Computed values

TlHgNa$_4$Sb (space group R3m) by isotropic Eliashberg theory in PBEsol → superconducting critical temperature T$_c$ from the isotropic Eliashberg equations 0.8 K